Computed values

Ga7P2Bi2Sb3 (R3m) (at 8 GPa) was studied in r2SCAN, where its average volume per atom equals 24.3 Å³/atom.